Task: estimate the RPBE result for sulfur as an impurity at the asymmetrical 70° (10 -6 -4 1)//(8 -6 -2 -9) boundary in h.c.p. ruthenium (lowest-lying configuration found, 1.99 solute atoms nm⁻²) (remark: not checked against measurements; the solute changed the boundary's structure).
Answer: per-solute average segregation energy vs. the ground-state site in bulk Ru, negative if bound -2.96 eV